DFT results

the Ir adatom on fcc Ir(331), in a larger cell of 180 sites, ideal cut | PBEsol (remark: not checked against measurements) | formation energy relative to the bulk 0.86 eV
atomic O adsorbed on Ru(0001) | RPBE//rev-vdW-DF2 (remark: the same calculation in rev-vdW-DF2 missed its lab check) | formation energy with H2O(g) and H2(g) as reference states -0.18 eV
RuI2 surface species on a RuAl(100) slab with aluminum termination | optB88-vdW//rev-vdW-DF2 (remark: the same calculation in rev-vdW-DF2 missed its lab check) | energy of formation from Ru(s), HI(g) and H2(g) -2.74 eV
atomic Si adsorbed on Si-terminated C54-TiSi2(111) precovered with 8.8 Si per nm², 1.36 nm² cell | optB88-vdW//rev-vdW-DF2 (remark: the same calculation in rev-vdW-DF2 missed its lab check on clean surfaces) | formation energy with SiH4(g) and H2(g) as reference states 0.58 eV
cyclo-CCHCH(O)CHCHCH_ads at the Mo(321) surface | r²SCAN+rVV10//rev-vdW-DF2 (remark: the same calculation in rev-vdW-DF2 missed its lab check) | formation energy w.r.t. H2O(g) + CH4(g) + H2(g) 4.94 eV
amorphous InGaZnO4 containing an F_i defect, at a site where it rests at charge -1 as a fluoride ion, with F bonded to Zn at 2.02 Å, Zn at 2.06 Å, In at 2.31 Å, Fermi level at the conduction band minimum, against ½F2 | HISS (remark: a learned potential made the glass; not checked against measurements; one site in one model) | ΔEf (charge -1) -3.66 eV
Rh(CH3)Cl2 adsorbate on Rh(111) | rev-vdW-DF2 (remark: this method missed its lab check) | ΔE_form (ref. Rh(s), CH4(g), HCl(g), H2(g)) -0.74 eV
CH3C(N)N adsorbate on Co(0001) | rev-vdW-DF2 (remark: this method missed its lab check) | formation energy w.r.t. CH4(g) + NH3(g) + H2(g) 2.22 eV
CH2N adsorbate on Ni(111) | optB88-vdW//rev-vdW-DF2 (remark: the same calculation in rev-vdW-DF2 missed its lab check) | formation energy w.r.t. CH4(g) + NH3(g) + H2(g) 1.06 eV
F_i defect in amorphous In-Ga-Zn oxide, cation ratio In:Ga:Zn = 1:1:2, at a site where it rests at charge -1 as a fluoride ion, with F bonded to Ga at 1.95 Å, In at 2.38 Å, In at 2.39 Å, Fermi level at the conduction band minimum, against ½F2 | HSE06 (remark: a learned potential made the glass; not checked against measurements; one site in one model) | ΔEf (charge -1) -3.13 eV
near-interface V_O, amorphous SiO2 on 1L MoS2, 2.7 Å into the amorphous SiO2 from interface 1, at a site bonded to 2 Si, Fermi level at the VBM of monolayer MoS2, against O2 molecules | r²SCAN+rVV10 (remark: one site in one model; not checked against measurements) | ΔEf, charge state +1 6.23 eV | ΔEf, charge state 0 5.80 eV
O vacancy capturing one H in amorphous In-Ga-O (In:Ga = 1:5), mean over sites, Fermi level at the conduction band minimum, against ½O2 and ½H2 | HISS (remark: a learned potential made the glass; not checked against measurements; some of its traps are shallow in r2SCAN, and may ionise in a larger cell) | ΔEf (charge -1) 4.49 eV
interstitial H near the interface of amorphous HfO2 on amorphous In2O3, 6.8 Å into the amorphous In2O3 from interface 2, bonded to 1 O at charge +1, bonded to 2 In at charge -1, Fermi level at the VBM of amorphous In2O3, against H2 molecules | HSE06 (remark: one site in one model; not converged with the cell's size; not checked against measurements) | ΔEf, charge state 0 2.48 eV
Al(Me-amd)I adsorbed on Al-terminated θ-CuAl2(001), Me-amd: N,N'-dimethylacetamidinate | optB88-vdW//rev-vdW-DF2 (remark: the same calculation in rev-vdW-DF2 missed its lab check) | formation energy w.r.t. Al(s) + CH4(g) + NH3(g) + HI(g) + H2(g) 0.29 eV
SiHBr2* on Si-terminated t-MoSi2(112) | optB88-vdW//rev-vdW-DF2 (remark: the same calculation in rev-vdW-DF2 missed its lab check) | formation energy w.r.t. HBr(g) + SiH4(g) + H2(g) -2.78 eV
CH2N(CH)CH2 adsorbate on Pt(111) | rev-vdW-DF2 (remark: this method missed its lab check) | formation energy w.r.t. CH4(g) + NH3(g) + H2(g) 3.30 eV
Al(CH3)I on Al/Sc-terminated Al3Sc(111) | rev-vdW-DF2 (remark: this method missed its lab check) | ΔE_form (ref. Al(s), CH4(g), HI(g), H2(g)) -1.74 eV
ZrC [No. 225], neutral carbon vacancy, rich limits set by the pure elements or spontaneous vacancies, ignoring other compounds | RPBE on r²SCAN geometries (remark: not checked against measurements) | formation energy under Zr-rich conditions 0.00 eV | formation energy under C-rich conditions 0.88 eV
vacant O site near the boundary between non-crystalline SiO2 and non-crystalline InGaZnO4 (model 2), 5.5 Å into the amorphous InGaZnO4 from interface 2, at a site bonded to 3 Ga + 1 In, Fermi level at the VBM of amorphous InGaZnO4, against O2 molecules | HSE06 (remark: one site in one model; not converged with the cell's size; a lower structure may be missing; not checked against measurements) | ΔEf, charge state +2 -2.61 eV
COH(ads) on PtSi(011) (b < a < c setting) with outermost Si layer | RPBE//rev-vdW-DF2 (remark: the same calculation in rev-vdW-DF2 missed its lab check; the surface itself rearranges) | formation energy w.r.t. CH4(g) + H2O(g) + H2(g) 3.06 eV
N on O's site in amorphous In-Ga-Zn oxide (In:Ga:Zn = 1:2:1), at an O site originally bonded to Zn at 1.99 Å, In at 2.16 Å, Ga at 2.18 Å, In at 2.23 Å, Fermi level at the conduction band minimum, against ½N2 and ½O2 | r2SCAN (remark: a learned potential made the glass; not checked against measurements, and a related check on crystals missed; one site in one model; the holes would rather be in the valence band) | ΔEf (charge +1) 6.32 eV
CH3N(CH2)NH2 adsorbate on W(110) | RPBE//rev-vdW-DF2 (remark: the same calculation in rev-vdW-DF2 missed its lab check) | formation energy w.r.t. CH4(g) + NH3(g) + H2(g) 3.13 eV
SiClOC(CH3)(CHC(CH3)(O)) adsorbed on Si-terminated CoSi2(111) | optB88-vdW//rev-vdW-DF2 (remark: the same calculation in rev-vdW-DF2 missed its lab check) | formation energy w.r.t. CH4(g), H2O(g), SiH4(g), HCl(g) and H2(g) 2.33 eV
COOH surface species on a NbSi2(10-12) slab with silicon termination | RPBE//rev-vdW-DF2 (remark: the same calculation in rev-vdW-DF2 missed its lab check) | formation energy w.r.t. H2O(g) + CH4(g) + H2(g) 2.09 eV
single Cl-for-O substitution in amorphous-phase In2O3, at an O site originally bonded to In at 2.12 Å, In at 2.15 Å, In at 2.17 Å, In at 2.47 Å, Fermi level at the conduction band minimum, against ½Cl2 and ½O2 | DD-PBE0 (remark: a learned potential made the glass; not checked against measurements; one site in one model) | ΔEf (charge +1) 1.30 eV
MoO2(NH3)Cl2 adsorbed on Mo/N-terminated β-Mo2N(001) | rev-vdW-DF2 (remark: this method missed its lab check) | formation energy w.r.t. Mo(s) + HCl(g) + NH3(g) + H2O(g) + H2(g) -7.06 eV
interstitial oxygen in amorphous indium zinc oxide (In:Zn = 1:3), at a site where it rests at charge 0 as a peroxide ion, with O bonded to Zn at 1.94 Å, Zn at 2.09 Å, In at 2.42 Å, and O bonded to Zn at 2.01 Å, In at 2.16 Å, Zn at 2.50 Å, Fermi level at the conduction band minimum, against ½O2 | HSE06 (remark: a learned potential made the glass; not checked against measurements, and a related check on crystals missed; one site in one model) | ΔEf (charge 0) 0.90 eV | ΔEf (charge -2) 0.19 eV
interstitial F in amorphous In-Ga oxide (In:Ga = 1:1), at a site where it rests at charge -1 as a fluoride ion, with F bonded to In at 2.26 Å, In at 2.30 Å, Fermi level at the conduction band minimum, against ½F2 | HISS (remark: a learned potential made the glass; not checked against measurements; one site in one model) | ΔEf (charge -1) -3.35 eV
CCCHCHCHCO adsorbate on Cu(111) | rev-vdW-DF2 (remark: this method missed its lab check) | formation energy w.r.t. CH4(g) + H2O(g) + H2(g) 9.84 eV
cyclic fragment cyclo[C(CHCH2)CHCHCHCH] on the Si-terminated IrSi(011) slab (cell axes b < a < c) | r²SCAN+rVV10//rev-vdW-DF2 (remark: the same calculation in rev-vdW-DF2 missed its lab check) | formation energy with CH4(g) and H2(g) as reference states 7.41 eV
adsorbed SiCl3 on the silicon-terminated (210) surface of HfSi (indexed with b < c < a) | rev-vdW-DF2 (remark: this method missed its lab check) | formation energy w.r.t. HCl(g) + SiH4(g) + H2(g) -4.28 eV
one added water molecule (whole or as two hydroxyls) in amorphous In-Ga oxide (In:Ga = 1:2), at a site beside a void where it rests at charge 0 as two hydroxyls, with O bonded to Ga at 1.86 Å, Ga at 2.09 Å, and O bonded to Ga at 1.89 Å, Ga at 2.07 Å, Fermi level at the conduction band minimum, against water vapour | r2SCAN (remark: a learned potential made the glass; not checked against measurements, and a related check on crystals missed; without dispersion; one site in one model) | ΔEf (charge 0) -1.25 eV